DFT results

LiTiPtGa (F-43m) was studied in PBEsol+DMFT, where its calculated E_gap equals 1.04 eV.
Cs2PbHgCl6 (P4/mmm) (P4/mmm order with 33% unlike pairs) was studied in r2SCAN, where its calculated E_gap equals 0.51 eV.
Within r2SCAN, Lu3AlTe6 (R-3) is found to have a calculated E_gap of 0.77 eV.
Within HSE06@PBE, KGaBr6 (P1) is found to have a calculated E_gap of 3.36 eV.
PrNiGe (P6_3/mmc) was studied in PBEsol+SOC, where its calculated E_gap equals 0.00 eV.
V3Te (I-42m) was studied in AM05, where its calculated E_gap equals 0.00 eV.
ordered P2Se2.75S0.25 (P1) was studied in r2SCAN+D3(BJ), where its calculated E_gap equals 2.00 eV.
Within HSE06, Ag2CdSiSe3Te (Cm) (at 1.5 GPa) is found to have a calculated E_gap of 1.28 eV.